First-principles data

* amorphous InGaZnO4 of low density (5.24 g/cm³), O atom (neighbours Zn at 1.89 Å (which has 4 O), In at 2.02 Å (5 O), In at 2.09 Å (5 O)), defect-free, quenched sample 3, 1 eV broadening, energy scale calibrated to ZnO's measured peak: r2SCAN with a full core hole (remark: not checked against measurements; a learned potential made the glass) O K-edge absorption cross section at the 1st of 4 peaks 0.83 Mb, σ_abs at O K-edge peak 2 of 4 0.93 Mb, photoabsorption cross-section σ at the 3rd of 4 O K-edge peaks 0.47 Mb, absolute height of the 4th of 4 oxygen K-edge XAS peaks 0.43 Mb
* a-In-Zn-O (cation ratio In:Zn = 1:1), O atom (neighbours Zn at 1.96 Å (which has 4 O), In at 2.08 Å (6 O), In at 2.17 Å (5 O), Zn at 2.31 Å (5 O); 2.68 Å from the defect) at an O vacancy (charge 0; the missing O was bonded to 2 In and 1 Zn; nearest metals In at 1.7 Å, Zn at 1.7 Å, In at 1.8 Å, Zn at 3.4 Å and Zn at 3.5 Å), 1 eV broadening, energy scale calibrated to ZnO's measured peak: r2SCAN with a full core hole (remark: not checked against measurements; a learned potential made the glass) O K-edge absorption cross section at the 1st of 4 peaks 0.82 Mb, σ_abs at O K-edge peak 2 of 4 0.72 Mb, photoabsorption cross-section σ at the 3rd of 4 O K-edge peaks 0.76 Mb, absolute height of the 4th of 4 oxygen K-edge XAS peaks 0.44 Mb